Computed values

Q: What does r2SCAN with HSE06's shift give for amorphous Ge47Si20S26Te7 (remark: a learned potential made the glass; this method failed a lab check: Tauc gap, between like materials)?
A: The calculated E_Tauc is 0.712 eV.

Q: What does r2SCAN+rVV10 give for amorphous Al84Mg16 oxide (remark: a learned potential made the glass)?
A: The ρ is 3.079 g/cm³, the Young's modulus of elasticity is 151 GPa, the mean cation coordination number is 4.49, the average bond length d_avg is 1.836 Å and the energy of formation is -3.19 eV/atom.

Task: estimate the r2SCAN+rVV10 result for amorphous Sn0.79Al0.08Ga0.08Zn0.05Ox (remark: a learned potential made the glass).
Answer: ρ 6.224 g/cm³, Young's modulus of elasticity 126 GPa, mean cation coordination number 5.63, average bond length d_avg 2.039 Å and energy of formation -1.85 eV/atom

Q: What does r2SCAN+rVV10 give for amorphous silicon boron oxynitride (Si0.56B0.44O0.853N0.618) (remark: a learned potential made the glass)?
A: The ρ is 2.439 g/cm³, the Young's modulus of elasticity is 115 GPa, the mean cation coordination number is 3.55, the average bond length d_avg is 1.587 Å and the energy of formation is -1.94 eV/atom.

Q: What does DFT (r2SCAN) give for amorphous Pb0.5Si0.5Ox (remark: a learned potential made the glass)?
A: The DC dielectric constant is 12.0.

Task: estimate the r2SCAN+rVV10 result for amorphous hafnium aluminum oxynitride (Hf0.9Al0.1O1.752N0.132) (remark: a learned potential made the glass).
Answer: ρ 9.186 g/cm³, Young's modulus of elasticity 162 GPa, mean cation coordination number 6.17, average bond length d_avg 2.090 Å and energy of formation -3.54 eV/atom

Task: estimate the r2SCAN with HSE06's shift result for amorphous Se0.59Sb0.18As0.16Ga0.07 (remark: a learned potential made the glass).
Answer: RI at 1550 nm 2.970

Task: estimate the r2SCAN with HSE06's shift result for amorphous silicon barium oxynitride (Si0.65Ba0.35O0.582N0.712) (remark: a learned potential made the glass).
Answer: calculated E_Tauc 3.90 eV and RI at 633 nm 1.879

Q: What does r2SCAN+rVV10 give for amorphous La0.64Hf0.36Ox (remark: a learned potential made the glass)?
A: The ρ is 7.231 g/cm³, the Young's modulus of elasticity is 94.3 GPa, the mean cation coordination number is 6.45, the average bond length d_avg is 2.341 Å and the energy of formation is -3.74 eV/atom.

Q: What does DFT (r2SCAN) give for amorphous indium gallium tin oxide (Ga/(In+Ga+Sn) = 0.3, Sn/(In+Ga+Sn) = 0.23) (remark: a learned potential made the glass)?
A: The DC dielectric constant is 14.2.

Q: What does r2SCAN+rVV10 give for amorphous zirconium aluminum silicon oxynitride (Zr0.55Al0.25Si0.2O1.184N0.461) (remark: a learned potential made the glass)?
A: The ρ is 4.513 g/cm³, the Young's modulus of elasticity is 139 GPa, the mean cation coordination number is 5.28, the average bond length d_avg is 2.011 Å and the energy of formation is -2.81 eV/atom.

Q: What does r2SCAN with HSE06's shift give for amorphous silicon aluminum oxynitride (Si0.51Al0.49O1.048N0.471) (remark: a learned potential made the glass)?
A: The calculated E_Tauc is 5.34 eV and the RI at 633 nm is 1.745.